formula, space group, system, method, remark, result
SrMg2Cu2, Fmmm, -, PET-OMat-S (machine-learned potential), -, highest zone-center phonon frequency of the computed cell 251.2 cm-1
triclinic MoOBr4, P1, -, r²SCAN+D3(BJ), -, highest zone-center phonon frequency of the computed cell 965.7 cm-1
GaAlTe2Se, Cm, -, r2SCAN, -, highest zone-center phonon frequency of the computed cell 343.7 cm-1
monoclinic Nb2LuLaO8, Cm, -, MACE-MPA-0 (machine-learned potential), -, highest zone-center phonon frequency of the computed cell 850.7 cm-1
orthorhombic ordered Mo0.5W0.5O3, Pma2, -, r2SCAN, -, highest zone-center phonon frequency of the computed cell 1038 cm-1
tetragonal ordered Mo0.5W0.5O2, P4/mmm, -, PBEsol, -, highest zone-center phonon frequency of the computed cell 665.6 cm-1; max. atomic spin moment ms 1.435 Bohr magnetons
orthorhombic Sn3PbS4, Cmmm, -, PBEsol, -, highest zone-center phonon frequency of the computed cell 235.0 cm-1
monoclinic Zn2Si2AsP3, C2, -, PBEsol, -, highest zone-center phonon frequency of the computed cell 479.4 cm-1; mixing energy relative to ZnSiP2 and ZnSiAs2 in the I-42d structure 3.840 meV atom⁻¹
tetragonal GaMnSi, P4/nmm, -, PET-OMat-S (machine-learned potential), -, highest zone-center phonon frequency of the computed cell 446.9 cm-1
TiZn5, P2/m, -, PET-OMat-S (machine-learned potential), -, highest zone-center phonon frequency of the computed cell 267.4 cm-1
GaAlIn3BAs6, Cm, -, r2SCAN, -, highest zone-center phonon frequency of the computed cell 582.0 cm-1; mixing energy relative to GaAl4BAs6 and GaIn4BAs6 in the Cm structure -13.57 meV atom⁻¹
monoclinic Rb2I2BrCl, Cm, "superlattice, 1/1 stacking", r2SCAN, -, highest zone-center phonon frequency of the computed cell 183.5 cm-1
cubic ordered Mg0.25Cd0.75S, P-43m, -, r²SCAN+D4, -, highest zone-center phonon frequency of the computed cell 337.7 cm-1; mixing energy relative to MgS and CdS in the F-43m structure 0.928 meV atom⁻¹
GeS, R-3m, -, rVV10, doubtful: it relaxed to a cell whose proportions differ from the given one's by over 8%, highest zone-center phonon frequency of the computed cell 327.6 cm-1
rhombohedral MnVZr2, R-3m, with the lattice vectors of Zr2VW, SevenNet-l3i5 (machine-learned potential), -, highest zone-center phonon frequency of the computed cell 164.9 cm-1
triclinic KCsSb2SSe3, P1, -, HSE06, -, highest zone-center phonon frequency of the computed cell 333.0 cm-1; mixing energy relative to K2Sb2SSe3 and Cs2Sb2SSe3 in the P1 structure 17.00 meV atom⁻¹
rhombohedral Li2LaNaCl6, R3, -, r2SCAN, -, highest zone-center phonon frequency of the computed cell 271.8 cm-1
NaLi2I3Br6, C2/m, -, PET-OMat-S (machine-learned potential), -, highest zone-center phonon frequency of the computed cell 207.1 cm-1; mixing energy relative to NaIBr2 and LiIBr2 in the R-3m structure 0.217 meV atom⁻¹
B1 barium selenide, -, -, PBEsol, -, highest zone-center phonon frequency of the computed cell 117.5 cm-1
orthorhombic Pd2NiNa2Se4, Fmmm, -, vdW-DF3-opt2, -, highest zone-center phonon frequency of the computed cell 289.1 cm-1
monoclinic Al2Ga2Te5S, Cm, -, MACE-MPA-0+D3(BJ) (machine-learned potential), doubtful: this method may have relaxed the cell to another structure than the given one, highest zone-center phonon frequency of the computed cell 317.2 cm-1; mixing energy relative to GaAlS3 and GaAlTe3 in the Cmc21 structure 20.81 meV atom⁻¹
orthorhombic InNa2I3, Immm, -, r2SCAN, -, highest zone-center phonon frequency of the computed cell 143.7 cm-1
rutile-type tungsten dioxide, -, -, PBEsol, "doubtful: the cells may differ in a second way, such as a distortion that only some of them made, so their differences needn't come from the stated change", highest zone-center phonon frequency of the computed cell 742.3 cm-1
hexagonal Ga4P3N, P63mc, -, PBEsol, -, highest zone-center phonon frequency of the computed cell 558.0 cm-1; mixing energy relative to GaN and GaP in the P63mc structure 100.3 meV atom⁻¹
triclinic InMnAgS3, P1, "(001) biaxial strain, ε∥ = +2%, ε⊥ = 0", r2SCAN, -, highest zone-center phonon frequency of the computed cell 325.5 cm-1; max. atomic spin moment ms 4.340 Bohr magnetons; total energy per atom referenced to zero strain 7.239 meV atom⁻¹; mean in-plane stress σ∥ (positive = tensile) 2.378 GPa
rhombohedral BiSr2SbO6, R-3, -, HSE06, -, highest zone-center phonon frequency of the computed cell 699.6 cm-1
tetragonal SnMnTl2S4, I-42m, -, MACE-MPA-0 (machine-learned potential), -, highest zone-center phonon frequency of the computed cell 336.6 cm-1
trigonal Bi2MnO6, P-31m, -, HISS, not the ground state; doubtful, highest zone-center phonon frequency of the computed cell 630.5 cm-1
B1 magnesium selenide, -, -, vdW-DF3-opt1, -, highest zone-center phonon frequency of the computed cell 322.9 cm-1
CdI2-type calcium iodide, P-3m1, -, LDA, -, highest zone-center phonon frequency of the computed cell 222.5 cm-1
rhombohedral Au3RbGe, R3m, -, r2SCAN, -, highest zone-center phonon frequency of the computed cell 209.9 cm-1
ThTlInF6, P-6, -, SevenNet-l3i5 (machine-learned potential), -, highest zone-center phonon frequency of the computed cell 438.7 cm-1